## hydroxylated wurtzite ZnO(0001) (5.6 bridging OH/nm²), Cl atom (bonded to O and Zn of the surface; accepting an H bond from O) of reacted Cl2 (split into Cl (on Zn) and Cl (on O and Zn)), areal coverage of 0.92 per square nanometer
HSE06 ΔSCF on r2SCAN+rVV10 geometries results
remark: its lab check passed, but had no case like this; the slab has an unscreened polarization field; the slab's own field lowers the top's lines by roughly 0.2 eV against the substrate's; other products may be lower; less sure, as electrons probably drifted into a level that the hole pulls down
core-level Cl 2p3/2 binding energy (from the vacuum level of the adsorbate-free surface, calibrated to one measured line): 204.06 eV

## gaseous MoH2F2, name: difluorodihydridomolybdenum
binary-encounter-Bethe (BEB) theory on G0W0 levels//ωB97X-D3(BJ) results
remark: not checked against measurements; a ground state's spin is unsure
total electron-impact ionization cross section at 10 eV: 0.0201 Å²
total electron-impact ionization cross section at 12 eV: 0.186 Å²
total electron-impact ionization cross section at 15 eV: 0.850 Å²
total electron-impact ionization cross section at 20 eV: 2.55 Å²
total electron-impact ionization cross section at 30 eV: 5.05 Å²
total electron-impact ionization cross section at 50 eV: 7.20 Å²

## unpassivated a-InGaZnO$_{4}$, one impact of a neutral 25 eV Cl atom, impacting along the normal, with in-plane distances of 0.86 Å from O (2.0 Å below the surface top) and 1.02 Å from Zn (2.0 Å below the surface top), at 0 K
r2SCAN results
remark: not checked against measurements; one trajectory, not a mean; a learned potential made the glass
lasting energy change (of the relaxed slab holding the Cl and whatever left it, at rest, over the untouched slab and the free projectile): 2.72 eV

## Mg adatom on Ag(111)
transition-state theory on PBEsol with r2SCAN+rVV10's prefactor results
remark: the same calculation in r2SCAN+rVV10 missed its lab check on barriers; only a scale, as the barrier is under 3 kT
rate per path of hopping in the easiest direction (25 °C): 3.9e+11 s⁻¹
rate per path of hopping in the easiest direction (100 °C): 5.4e+11 s⁻¹
rate per path of hopping in the easiest direction (250 °C): 7.9e+11 s⁻¹
rate per path of hopping in the easiest direction (400 °C): 9.7e+11 s⁻¹

## cubic TiC(211) surface [Fm$\bar{3}$m], 15.9 Å slab, relaxed in a 1×1 cell, cleaved through a shared atomic plane, Ti-terminated face (opposite face C-terminated), Ti atom 0.86 Å below the topmost atom
r2SCAN results
remark: may depend on the slab's thickness; r2SCAN probably overstates the clean faces' magnetism; the clean faces are a reconstruction, which may need heat to form
outward displacement from the bulk site: -0.14 Å
lateral displacement from the bulk site: 0.05 Å
Bader charge: 1.25 e
shortest Ti-C distance: 2.016 Å
atomic magnetic moment: 0.54 μB

## the gas-phase dissociative ionization e⁻ + Ti(NCO)(NMe2)3 → Ti(NMe2)3⁺ + NCO + 2 e⁻
ωB97M-V//ωB97X-D3(BJ) results
remark: not checked against measurements
thermochemical threshold energy at 0 K: 10.56 eV

## hexagonal MoC [P$\bar{6}$m2], vacancy-mediated iron diffusion, substitutional on the Mo site, paired with V_Mo
optB86b-vdW on r2SCAN geometries results
magnetic moment of Fe (in the lowest state): 0 μB

## In-Ga-Zn oxide (amorphous, 1:1:4 metal atomic ratio), O atom (bonded to 1 In, 1 Ga and 2 Zn; 3.21 Å from the defect) at interstitial H (charge -1; as a hydroxyl; nearest metals Zn at 2.5 Å, Zn at 2.5 Å, In at 2.7 Å, Zn at 2.7 Å and Zn at 2.8 Å)
LAK on r2SCAN geometries results
remark: such values missed their lab check; a learned potential made the glass; metals trap two of the electrons, and in HSE06 such forms are almost never as stable as charge +1; includes a lasting rearrangement of the glass; the sign means little, as η is near 1
quadrupole coupling C_Q of ¹⁷O: -2.13 MHz

## 6-layer stack of BN in Ab Bc Ca Bc Ca Bc stacking, atomic planes listed from the bottom, A/B/C for anions and a/b/c for cations
HSE06 on r2SCAN+rVV10 geometries results
remark: not checked against measurements
mean electrostatic potential at layer 2's atoms minus layer 1's (from the bottom): 134.7 mV
mean electrostatic potential at layer 3's atoms minus layer 2's (from the bottom): 115.5 mV
mean electrostatic potential at layer 4's atoms minus layer 3's (from the bottom): -111.5 mV
mean electrostatic potential at layer 5's atoms minus layer 4's (from the bottom): 109.2 mV
mean electrostatic potential at layer 6's atoms minus layer 5's (from the bottom): -130.3 mV

## InP, nitrogen-vacancy pair (N$_{P}$–V$_{P}$), at the global minimum of its migration energy profile
PBEsol results
remark: a rival form or path lies close; the same calculation in r2SCAN missed its lab check
relaxation volume (charge -1, Fermi level at the valence band top): -49.6 Å³
relaxation volume (charge -1, Fermi level at the conduction band bottom): -62.5 Å³

## hydroxylated monoclinic ZrO2(-111), with 4.5 bridging OH per nm², C atom (in C2H6Ga; bonded to 3 H and Ga; one of 2 alike) of the adsorbed product of the step O-H* + GaMe3 → O-GaMe2* + CH4, coverage 0.75 per nm²
HSE06 ΔSCF on r2SCAN+rVV10 geometries results
remark: not checked against measurements; the product may have lower forms
core-level C 1s binding-energy shift (relative to C bonded to 3 H and Ga in gaseous GaMe3): -1.18 eV

## Rh(acac)3 adsorbed on Rh(211) precovered with 5.6 Al per nm², 1.78 nm² cell, acac: acetylacetonate
rev-vdW-DF2 results
shortest bond from adsorbate C to surface Rh: 2.15 Å
shortest bond from adsorbate O to surface Al: 1.83 Å
shortest bond from adsorbate H to surface Rh: 2.00 Å
longest C-C bond length within the adsorbate: 1.51 Å
longest Rh-O bond length within the adsorbate: 2.09 Å
longest C-O bond length within the adsorbate: 1.44 Å

## the gas-phase ligand exchange Ni(acac)2 + SiH3N(CH3)2 → Ni(N(CH3)2)(acac) + SiH3OC(CH3)(CHC(CH3)(O)), acac: acetylacetonate
r2SCAN-D4//ωB97X-D3(BJ) results
remark: not checked against measurements; a ground state's spin is unsure; a far lower saddle may exist
transition-state enthalpy at 298 K (relative to the separated reactants, triplet path, step 1 of 2): 45.5 kJ/mol

## bare CoSi2(111), ending in a Si-Co-Si trilayer, ordered monolayer of the thiol C12H26S (R-SH → RS* + ½ H2, R = dodecyl)
optB88-vdW on rev-vdW-DF2 geometries results
remark: this kind of calculation missed its lab check
packing density with the lowest energy per molecule (out of 3.28, 4.1 and 5.47): 3.28 molecules/nm²

## bare Ru(0001), ordered monolayer of C6H6O (R-OH → RO* + ½ H2, R = phenyl), 4.54 molecules per nm², 2 per cell
rev-vdW-DF2 results
remark: not checked against measurements
reaction energy per molecule (from the uncoated surface and the gas, negative if favourable): -1.03 eV
reaction energy per area (from the uncoated surface and the gas, negative if favourable): -4.7 eV/nm²
work function of the uncoated surface: 5.33 eV

## α-Al$_{2}$O$_{3}$ [R$\bar{3}$c], zinc-zinc pair (Zn$_{Al}$–Zn$_{Al}$), charge +1, spin 3/2, about C1 symmetry, nucleus: Al with 6 O at 1.83 to 1.98 Å, 1.95 Å from the atom with the most spin
PBEsol on HSE06 geometries results
remark: the ground state is unsure; the isotropic part lacks core polarization
isotropic ²⁷Al hyperfine coupling a: -6.96 MHz
axial ²⁷Al hyperfine coupling b (A∥ = a + 2b): -0.16 MHz

## trigonal W$_{2}$C [P$\bar{3}$1m], zinc diffusing interstitially
optB86b-vdW on r2SCAN geometries results
remark: not checked against measurements
migration barrier (within the (001) plane): 1.60 eV
migration barrier (in all three dimensions): 2.90 eV
solution energy at the highest saddle (against bulk Zn): 5.62 eV

## hydroxylated bixbyite Y$_{2}$O$_{3}$(111) (3.1 bridging OH nm⁻²), reaction O-H* + ZnEt2 → O-ZnEt* + C2H6 (first ligand exchange), 1.94 nm² simulation cell
rev-vdW-DF2//r2SCAN+rVV10 results
remark: not checked against measurements
adsorption energy before reaction (negative if bound): -1.04 eV
reaction energy (from the separated reactants to the separated products): -1.08 eV
reaction energy (from the separated reactants to the adsorbed products, before desorption): -1.24 eV
desorption energy of the gaseous product: 0.16 eV

## a parallel bilayer of CdI2-type ZnBr2 on GaSe in AbbA BcA stacking, sites lettered from the bottom, anions in capitals, strained to a common lattice
optB86b-vdW results
remark: not checked against measurements
electrostatic potential step (vacuum above minus below): 65.3 mV
interlayer shear mode of rigid layers: 13.2 cm-1
interlayer breathing mode of rigid layers: 26.8 cm-1

## the reaction SiH2I2* → SiH2I* + I* on Si-terminated TaSi2(10-12) precovered with 7.9 CH3O per nm², 1.53 nm² cell
harmonic transition-state theory on optB88-vdW//rev-vdW-DF2 results
remark: the same calculation in rev-vdW-DF2 missed its lab check on clean surfaces' barriers; the layer has a lower arrangement that the search missed; the surface itself rearranges; counts from the reactant's rearranged layer; the top may be too high, as its layer is in a higher form than the reactant's; the search may have missed a lower arrangement of the layer; may include a further rebuilding of the surface; the barrier may be far too high, as the top wasn't joined to the reactant; no saddle, as the path falls straight to the products; further bonds break past the saddle
log10 of the reaction probability per collision from the gas (300 °C, if the layer doesn't block it): -12.6

## [Bi(SO$_{4}$)$_{2}$(H$_{2}$O)$_{6}$]⁻ in aqueous solution, dodecahedral, singlet, ligand bound by 2 sulfuryl O; ligand, in any protonation state: sulfate
B3LYP-D4/C-PCM with 12 explicit outer waters results
mean bond length from Bi to the ligand's sulfuryl O: 2.399 Å
mean bond length from Bi to water: 2.561 Å
number of hydrogen bonds donated to the outer waters: 8
number of hydrogen bonds accepted from the outer waters: 13

## In-Ga-Zn oxide (amorphous, 4:2:3 metal atomic ratio), H on metal at an O vacancy holding one H (charge -1; with two electrons trapped on metals)
LAK on r2SCAN geometries results
remark: such values missed their lab check, which had only other elements; a learned potential made the glass; most sites may ionize in a larger cell; some sites include a lasting rearrangement of the glass; most sites are probably less stable than at charge +1
size of the quadrupole coupling C_Q of ²H (mean over the 3 sites where it's bonded to 1 In and 1 Zn): 0.067 MHz

## α-AlF3(01-12) at its sixfold site, reaction Al* + F* + H2(g) → AlH* + HF(g) at a top Al atom (originally bonded to 6 F), 1.92 nm² cell
rev-vdW-DF2//r2SCAN+rVV10 results
remark: not checked against measurements
reaction energy of the ligand's uptake: 1.81 eV

## gaseous TiCl2(NMe2), name: dichloro(dimethylamido)titanium
binary-encounter-Bethe (BEB) theory on G0W0 levels//ωB97X-D3(BJ) results
remark: not checked against measurements
peak total electron-impact ionization cross section: 18.9 Å²
electron energy at the peak of the ionization cross section: 72 eV